DFT results

When Mgᵢ in alpha-Al₂O₃ (#167) (charge state +2) is calculated with r²SCAN + T-matrix (remark: not checked against measurements; the defect's scattering is probably a little low; a charged defect's resonance can depend on the cell's size), the lowest phonon scattering resonance frequency (sharp or broad) from phase-shift analysis is 7.3 THz.

We ran r²SCAN + T-matrix on Na_B in c-BAs (q = -2, Na displaced from the lattice site on relaxation, similar to a vacancy–interstitial complex) (remark: not checked against measurements) and found that its lowest phonon scattering resonance frequency (sharp or broad) from phase-shift analysis is 2.6 THz.

When zinc vacancies in ZnInGaO₄ (#160) (ordered cell, defect charge -2) is calculated with PBEsol (partly with r²SCAN force constants) + T-matrix (remark: not checked against measurements; the defect's scattering is probably a little low; a charged defect's resonance can depend on the cell's size; the real, disordered material conducts heat much less well; a lower structure may have been missed; this charge state may not be the stable one), the lowest phonon scattering resonance frequency (sharp or broad) from phase-shift analysis is 2.4 THz.

We ran r²SCAN + T-matrix on Zn on Si's site in 3C-SiC (F-43m) (charge -2) (remark: not checked against measurements; the defect's scattering is probably a little low; a charged defect's resonance can depend on the cell's size) and found that its lowest phonon scattering resonance frequency (sharp or broad) from phase-shift analysis is 5.5 THz.